Calculated properties

Crystal	Space group	System	Functional	Surface energy γ [J/m^2]
(110)-oriented La₆Sn₃O₂ surface	Cmmm	-	DFT-r2SCAN	0.7
(0001)-oriented BaAl₂O(BO₃)₂ surface	R32	-	DFT-r2SCAN	0.8
YCuPb	P63mc	(10-13) surface	DFT-r2SCAN	1.2
(112̄2)-oriented Hf₆CO surface	P3̄1c	-	r2SCAN+rVV10	2.4
(001)-oriented ordered Sb₂Se₁.₅S₁.₅ surface	Pmc2₁	-	r2SCAN+rVV10	0.2
NbGaSi	Cmcm	(111) surface	DFT-r2SCAN	1.8
(011)-oriented Sc₂Nb₃Si₃ surface	Amm2	-	DFT-r2SCAN	2.1
(131)-oriented CsNdCuTe₃ surface	Cmcm	-	DFT-r2SCAN	0.3
(100)-oriented Ca₂ZnAsN surface	P2₁/m	-	r2SCAN+rVV10	0.9
(201̄)-oriented ordered CuGa₀.₈₇₅Al₀.₁₂₅O₂ surface	C2/m	-	DFT-r2SCAN	0.9
(213̄1)-oriented WC-type ruthenium monoboride surface	-	-	r2SCAN+rVV10	3.5
Hf2Te3	R-3	(0001) surface	DFT-r2SCAN	0.6
(102)-oriented SbAs₃Te₆ surface	P2₁/m	-	r2SCAN+rVV10	0.3
(111)-oriented Nb₅Mo₅Si₆ surface	Cm	-	DFT-r2SCAN	2.4
(011̄1)-oriented PtCuSn₂ surface	P3̄m1	-	DFT-r2SCAN	1.1
(100)-oriented Cu₂MnSn surface	Fm3̄m	-	DFT-r2SCAN	0.9
LaPd3Se4	Pm-3n	(211) surface	DFT-r2SCAN	0.7
CaCu2Sn2	P4/nmm	(001) surface	DFT-r2SCAN	0.9
(221)-oriented Li₂PdSb surface	F4̄3m	-	r2SCAN+rVV10	0.9
(110)-oriented ZnAl₂GeN₄ surface	I4̄2m	-	r2SCAN+rVV10	2.5
Pd13Al2	P-1	(1-21) surface	DFT-r2SCAN	1.5
(100)-oriented ThNi₂Si₂ surface	P4/nmm	nonmagnetic calculation	DFT-r2SCAN	1.8
DyCu4Hg	F-43m	(331) surface	DFT-r2SCAN	1.6
(321)-oriented Sm₅Ir₃ surface	P4/ncc	-	DFT-r2SCAN	1.1